{"formula": "Al8SbAs7", "sg": "F-43m", "case": "Ni on Al's site, an ordered alloy, on the 16e site with 3 As + 1 Sb neighbours at a mean 2.49 Å", "xc": "DFT (r2SCAN)", "remark": "this charge state isn't settled", "d_min(Ni–As), q = +1 [Å]": 2.31, "Ni displacement from the ideal lattice site, charge state +1 [Å]": 0.18, "d_min(Ni–As), q = 0 [Å]": 2.34, "Ni displacement from the ideal lattice site, charge state 0 [Å]": 0.17}